First-principles data

Calculations on low quartz (SiO2) with SevenNet-0 (machine-learned potential) yield a relative energy E_rel (reference: P41212 structure) of 7.54 meV atom⁻¹.